TaNiAl2 (P4/mmm) by SevenNet-l3i5 (machine-learned potential) → bulk modulus 138 GPa
wolframite-type GaTaO4 (P2/c), (001) surface, 12.4 Å film by HSE06 hybrid DFT → electron affinity 3.30 eV
double perovskite Sr2AlTaO6 (Fm-3m), Zn substituting for Al, 1 in 4 by RS-DDH (remark: doubtful: the run may have ended in a false, metastable or unconverged electronic or spin state) → theoretical widest gap near the Fermi level 4.597 eV, theoretical gap between filled and empty levels 0.000 eV
AgSO4 (P-1), Br substituting for S, 1 in 6 by r2SCAN+rVV10 → density of states within about 0.4 eV of the Fermi level 0.321 states/eV per atom
tetragonal Zr₃Fe₂Cu intermetallic (P4/mmm) by DFT-LDA → density of states within about 0.2 eV of the Fermi level 0.782 states/eV per atom
monoclinic S₃SeSnZn₂ (Cm) by PET-MAD-S 1.6 (machine-learned potential) → volume 23.2 Å³/atom
triclinic Ge₆Si₅Sn₅ (P1), As-on-Ge substitution (As_Ge) (site 5 of 6), substitution level 1/12 by HSE06 hybrid DFT → theoretical gap between filled and empty levels 0.000 eV
hexagonal NbCo₂ intermetallic (P6₃/mmc), (10-10)-oriented surface, film 8.2 angstroms in thickness by HSE06 hybrid DFT (remark: doubtful: it includes the strain energy of another functional's geometry) → surface energy 2.54 J/m2